DFT results

r²SCAN predicts that one Cl atom replacing one O atom in amorphous In-Ga-Zn oxide (In:Ga:Zn atomic ratio 1:1:4) (remark: a learned potential made the glass; not checked against measurements; the sites that gave a value needn't be typical) has a standard deviation σ of the site-resolved reaction energies for filling oxygen vacancies of charge 0 from ½Cl2 to give defects of charge +1 with the Fermi level at the bottom of the conduction band of 0.16 eV and a standard deviation σ of the site-resolved reaction energies for filling oxygen vacancies of charge +2 from ½Cl2 to give defects of charge +1 with the Fermi level at the bottom of the conduction band of 0.26 eV.

r²SCAN gives the N dopant at the O site of amorphous In-Ga-O with cation ratio In:Ga = 1:2 (remark: a learned potential made the glass; not checked against measurements, and a related check on crystals missed) a standard deviation σ of the site-resolved reaction energies for filling oxygen vacancies of charge 0 from ½N2 to give defects of charge -1 with the Fermi level at the bottom of the conduction band of 0.69 eV and a standard deviation σ of the site-resolved reaction energies for filling oxygen vacancies of charge +2 from ½N2 to give defects of charge -1 with the Fermi level at the bottom of the conduction band of 0.84 eV.

DD-PBE0 gives one Cl atom replacing one O atom in amorphous In-Ga-Zn oxide (In:Ga:Zn atomic ratio 1:1:2) (remark: a learned potential made the glass; not checked against measurements) a standard deviation σ of the site-resolved reaction energies for filling oxygen vacancies of charge +2 from ½Cl2 to give defects of charge +1 with the Fermi level at the bottom of the conduction band of 0.69 eV.

DD-PBE0 gives one F atom replacing one O atom in amorphous In-Ga-Zn oxide (In:Ga:Zn atomic ratio 3:2:1) (remark: a learned potential made the glass; not checked against measurements) a standard deviation σ of the site-resolved reaction energies for filling oxygen vacancies of charge 0 from ½F2 to give defects of charge +1 with the Fermi level at the bottom of the conduction band of 0.33 eV and a standard deviation σ of the site-resolved reaction energies for filling oxygen vacancies of charge +2 from ½F2 to give defects of charge +1 with the Fermi level at the bottom of the conduction band of 0.31 eV.

DD-PBE0 gives one Cl atom replacing one O atom in amorphous In-Ga-Zn oxide (In:Ga:Zn atomic ratio 5:1:3) (remark: a learned potential made the glass; not checked against measurements; the sites that gave a value needn't be typical) a standard deviation σ of the site-resolved reaction energies for filling oxygen vacancies of charge 0 from ½Cl2 to give defects of charge +1 with the Fermi level at the bottom of the conduction band of 0.53 eV and a standard deviation σ of the site-resolved reaction energies for filling oxygen vacancies of charge +2 from ½Cl2 to give defects of charge +1 with the Fermi level at the bottom of the conduction band of 0.88 eV.

HISS predicts that the F dopant at the O site of amorphous In-Zn-O with cation ratio In:Zn = 2:1 (remark: a learned potential made the glass; not checked against measurements) has a standard deviation σ of the site-resolved reaction energies for filling oxygen vacancies of charge +2 from ½F2 to give defects of charge +1 with the Fermi level at the bottom of the conduction band of 0.64 eV.

HSE gives the O-site N dopant in low-density a-InGaZnO4 (4.75 g/cc) (remark: a learned potential made the glass; not checked against measurements, and a related check on crystals missed) a standard deviation σ of the site-resolved reaction energies for filling oxygen vacancies of charge 0 from ½N2 to give defects of charge -1 with the Fermi level at the bottom of the conduction band of 0.63 eV.

DD-PBE0 gives the F dopant at the O site of amorphous In-Zn-O with cation ratio In:Zn = 5:1 (remark: a learned potential made the glass; not checked against measurements; the sites that gave a value needn't be typical) a standard deviation σ of the site-resolved reaction energies for filling oxygen vacancies of charge +2 from ½F2 to give defects of charge +1 with the Fermi level at the bottom of the conduction band of 0.50 eV and a standard deviation σ of the site-resolved reaction energies for filling oxygen vacancies of charge 0 from ½F2 to give defects of charge +1 with the Fermi level at the bottom of the conduction band of 0.73 eV.

HSE06 (relaxed in HSE06) gives N on O's site in amorphous In-Ga-Zn oxide (In:Ga:Zn = 2:3:1) (remark: a learned potential made the glass; not checked against measurements, and a related check on crystals missed; the sites that gave a value needn't be typical) a standard deviation σ of the site-resolved reaction energies for filling oxygen vacancies of charge 0 from ½N2 to give defects of charge -1 with the Fermi level at the bottom of the conduction band of 0.59 eV and a standard deviation σ of the site-resolved reaction energies for filling oxygen vacancies of charge +2 from ½N2 to give defects of charge -1 with the Fermi level at the bottom of the conduction band of 0.91 eV.

r²SCAN predicts that the N dopant at the O site of amorphous Ga-Zn-O with cation ratio Ga:Zn = 1:5 (remark: a learned potential made the glass; not checked against measurements, and a related check on crystals missed) has a standard deviation σ of the site-resolved reaction energies for filling oxygen vacancies of charge 0 from ½N2 to give defects of charge -1 with the Fermi level at the bottom of the conduction band of 0.45 eV and a standard deviation σ of the site-resolved reaction energies for filling oxygen vacancies of charge +2 from ½N2 to give defects of charge -1 with the Fermi level at the bottom of the conduction band of 0.80 eV.

r²SCAN gives F on O's site in amorphous In-Ga-Zn oxide (In:Ga:Zn = 2:1:1) (remark: a learned potential made the glass; not checked against measurements) a standard deviation σ of the site-resolved reaction energies for filling oxygen vacancies of charge 0 from ½F2 to give defects of charge +1 with the Fermi level at the bottom of the conduction band of 0.28 eV and a standard deviation σ of the site-resolved reaction energies for filling oxygen vacancies of charge +2 from ½F2 to give defects of charge +1 with the Fermi level at the bottom of the conduction band of 0.39 eV.

DD-PBE0 gives the F dopant at the O site of amorphous In-Zn-O with cation ratio In:Zn = 1:3 (remark: a learned potential made the glass; not checked against measurements; the sites that gave a value needn't be typical) a standard deviation σ of the site-resolved reaction energies for filling oxygen vacancies of charge 0 from ½F2 to give defects of charge +1 with the Fermi level at the bottom of the conduction band of 0.35 eV and a standard deviation σ of the site-resolved reaction energies for filling oxygen vacancies of charge +2 from ½F2 to give defects of charge +1 with the Fermi level at the bottom of the conduction band of 0.41 eV.

HSE06 (relaxed in HSE06) gives F on O's site in amorphous In-Ga oxide (In:Ga = 3:1) (remark: a learned potential made the glass; not checked against measurements; the sites that gave a value needn't be typical) a standard deviation σ of the site-resolved reaction energies for filling oxygen vacancies of charge 0 from ½F2 to give defects of charge +1 with the Fermi level at the bottom of the conduction band of 0.36 eV.

HSE gives the F dopant at the O site of amorphous In-Ga-O with cation ratio In:Ga = 1:1 (remark: a learned potential made the glass; not checked against measurements; the sites that gave a value needn't be typical) a standard deviation σ of the site-resolved reaction energies for filling oxygen vacancies of charge 0 from ½F2 to give defects of charge +1 with the Fermi level at the bottom of the conduction band of 0.46 eV and a standard deviation σ of the site-resolved reaction energies for filling oxygen vacancies of charge +2 from ½F2 to give defects of charge +1 with the Fermi level at the bottom of the conduction band of 0.61 eV.

HISS predicts that one F atom replacing one O atom in amorphous In-Ga-Zn oxide (In:Ga:Zn atomic ratio 2:1:3) (remark: a learned potential made the glass; not checked against measurements) has a standard deviation σ of the site-resolved reaction energies for filling oxygen vacancies of charge 0 from ½F2 to give defects of charge +1 with the Fermi level at the bottom of the conduction band of 0.49 eV.

HSE06 (relaxed in HSE06) gives N on O's site in amorphous In-Ga-Zn oxide (In:Ga:Zn = 4:1:1) (remark: a learned potential made the glass; not checked against measurements, and a related check on crystals missed; only 7 of 14 sites gave a value; the sites that gave a value needn't be typical) a standard deviation σ of the site-resolved reaction energies for filling oxygen vacancies of charge 0 from ½N2 to give defects of charge -1 with the Fermi level at the bottom of the conduction band of 0.43 eV.